Simulation summary

Compound  Symmetry  System  Theory  Remark  Result
wurtzite GaN  P63mc  Cd on Ga's site next to F on N's site, charge +1, atom: N with 3 Ga at 1.89 to 1.92 Å and 1 Cd at 2.13 Å, 2.1 Å from the defect  r2SCAN  -  Bader charge of N (ground state) -1.57 e; change in the Bader charge of N (from the perfect crystal) 0.04 e
clean (-111)-oriented monoclinic HfO2 surface  -  N atom (bonded to 2 C and Ta, and to Hf of the surface; one of 2 alike) of intact adsorbed Ta(NMe2)5, surface coverage 0.76 nm⁻²  r²SCAN on r²SCAN+rVV10 geometries  partly dissociated, with a bond stretched by over 18%  Bader charge of N (ground state) -1.27 e; Bader charge of N (with the core hole, counting its charge) -1.19 e; adsorbate's gain of Bader electrons with the core hole (which overstates the charge transfer) 0.20; range of the initial-state N 1s shifts over the like atoms (highest less lowest) 0.17 eV
clean β-Si3N4(0001) surface  -  surface N atom (bonded to 2 Si, and to Zr of the adsorbate; 0.2 Å below the adsorbate-free surface's top heavy atom; one of 3 alike) beside intact adsorbed Zr(NEtMe)4, surface coverage 0.67 nm⁻²  r²SCAN on r²SCAN+rVV10 geometries  the surface is metastable, as it has a lower form; partly dissociated, with a bond stretched by over 18%  Bader charge of N (ground state) -2.16 e; Bader charge of N (with the core hole, counting its charge) -1.65 e; range of the initial-state N 1s shifts over the like atoms (highest less lowest) 0.25 eV
amorphous SiO2 surface at a coverage of 4.1 Si-CH3 groups per nm²  -  N atom (bonded to O and Si of the surface) of adsorbed atomic N, surface coverage 0.69 nm⁻²  r²SCAN on r²SCAN+rVV10 geometries  one small patch, and a learned potential made the glass; at best metastable, as a reacted form is lower; a bond of the surface opens  Bader charge of N (ground state) -0.64 e; local spin moment of N (ground state) 0.53 μB
w-aluminum nitride  -  pair made of substitutional Sc on the Al site and substitutional Si on the Al site, charge +1, atom: N with 1 Si at 1.75 Å, 2 Al at 1.91 to 1.93 Å and 1 Sc at 2.09 Å, 1.7 Å from the defect  r2SCAN  -  Bader charge of N (ground state) -2.27 e; change in the Bader charge of N (from the perfect crystal) 0.13 e